Computed values

rev-vdW-DF2 predicts that Bi4Se7S (Cm) (uniaxial strain ∥ [010]: -1.6%) has an electron band mass of 0.22 m_e.
DFT (LDA) gives WSe2 (P-6m2) (P = 8 GPa) an electron band mass of 0.41 m_e.
DFT-PBEsol predicts that KAuTeSe2 (C2/c) has an electron band mass of 0.30 m_e.
DFT-PBEsol predicts that CaNa2I4 (C2/m) (remark: doubtful) has an electron band mass of 0.77 m_e.